polar orthorhombic (Pca21) ZrO2 with Y on 6.25% of the cation sites and H on 3.12% of the anion sites, cell and ions relaxed to zero stress, single Zr30Y2O62H2 SQS cell, single-domain state, 1 along the long axis, 3 along P measured from the fluorite phase by PBEsol (remark: not checked against measurements) -> piezoelectric charge coefficient (d33) -2.5 pm/V, piezoelectric charge coefficient (d31) -1.7 pm/V, piezoelectric charge coefficient (d32) -3.1 pm/V, piezoelectric charge coefficient (d15) -2.5 pm/V, piezoelectric charge coefficient (d24) 9.2 pm/V, d33,f piezo coefficient of a clamped thin film (c-axis direction) -4.11 pm/V